First-principles data

compound; space group; system; method; remark; enthalpy of formation [eV atom⁻¹]
ordered Co2FeSi0.25Ge0.75; Pm-3m, #221; -; OFR2; doubtful: it includes the strain energy of another functional's geometry; -0.23
BaTeS3; Pnma, #62; -; r²SCAN; -; -1.09
CrSi2-type TaGe2; -; -; optB86b-vdW; doubtful: it includes the strain energy of another functional's geometry; -0.25
Y4SbBi3; P2/c, #13; -; MACE-MPA-0 (machine-learned potential); -; -0.97
Co2LuGe2; I4/mmm, #139; -; PET-OMat-S (machine-learned potential); -; -0.57
Sn4SbAs3S2Te8; Cm, #8; -; DFT-LDA; doubtful: it includes the strain energy of another functional's geometry; -0.20
Au3Ag3Al2; P-62m; -; PET-OMat-S (machine-learned potential); -; -0.24
Ge3As2P; C2/m; sheet, 1 layer; r2SCAN+rVV10; doubtful: it includes the strain energy of another functional's geometry; 0.03